Q: What does DFT-PBEsol give for Mn diffusion along the Σ7(321)[1̄11] STGB in fcc Cu (remark: the same calculation in r2SCAN missed its lab check)?
A: The Q ∥ [1̄11] (incl. any defect formation) is 1.36 eV, the Q ∥ [14̄5] (incl. any defect formation) is 1.36 eV, the activation energy in the easiest direction minus the bulk value is -0.67 eV and the Q_gb,min − Q_bulk + E_seg is -0.91 eV.

Q: What does RPBE give for F diffusion in fcc Ir (bulk) (remark: the same calculation in r2SCAN missed its lab check)?
A: The Q_d, including any defect formation is 2.81 eV.

Task: estimate the DFT-PBEsol result for N diffusion along the Σ3 (110) twist grain boundary in bcc Mo (remark: the same calculation in r2SCAN missed its lab check).
Answer: Q ∥ [11̄2] (incl. any defect formation) 1.69 eV, Q ∥ [11̄1̄] (incl. any defect formation) 1.68 eV, activation energy in the easiest direction minus the bulk value 0.89 eV and Q_gb,min − Q_bulk + E_seg -0.46 eV

Q: What does RPBE give for P diffusion along the Σ7(321)[1̄11] STGB in fcc Rh (remark: the same calculation in r2SCAN missed its lab check)?
A: The Q ∥ [1̄11] (incl. any defect formation) is 1.61 eV, the Q ∥ [14̄5] (incl. any defect formation) is 1.84 eV, the activation energy in the easiest direction minus the bulk value is -0.28 eV and the Q_gb,min − Q_bulk + E_seg is -1.94 eV.

Task: estimate the RPBE result for Zn hopping along the Ir/TiN coincidence interface (Ir(111) ∥ TiN(111), Ti-terminated) (surface cell ratio 16:13, misorientation 13.9°, ε1 = 0.8% and ε2 = 0.8% in TiN) (remark: the same calculation in r2SCAN missed its lab check; an idealized interface; metastable, as the host can rebuild around the defect).
Answer: Q ∥ [1̄01] (incl. any defect formation) 3.52 eV, Q ∥ [12̄1] (incl. any defect formation) 3.52 eV, activation energy in the easiest direction minus the bulk value -0.36 eV and Q_gb,min − Q_bulk + E_seg -0.55 eV

Q: What does DFT-PBEsol give for Ag diffusion in bulk hcp Ru (remark: the same calculation in r2SCAN missed its lab check)?
A: The Q_d, including any defect formation is 5.11 eV.

Task: estimate the DFT-r2SCAN result for In diffusion along the coincidence interface of Cu(111) with Si-terminated 3C-SiC(111) (matched at 13:9 surface cells, rotated by 13.9°, SiC strained by -1.4% and -1.4%) (remark: this method missed its lab check; an idealized interface).
Answer: Q ∥ [1̄01] (incl. any defect formation) 1.49 eV, Q ∥ [12̄1] (incl. any defect formation) 1.49 eV, activation energy in the easiest direction minus the bulk value -0.21 eV and Q_gb,min − Q_bulk + E_seg -0.27 eV

Q: What does RPBE give for Si hopping along the Al/TiN coincidence interface (Al(111) ∥ TiN(111), Ti-terminated) (surface cell ratio 13:12, misorientation 16.1°, ε1 = -1.7% and ε2 = -1.7% in TiN) (remark: the same calculation in r2SCAN missed its lab check; an idealized interface)?
A: The Q ∥ [1̄01] (incl. any defect formation) is 1.32 eV and the Q ∥ [12̄1] (incl. any defect formation) is 1.32 eV.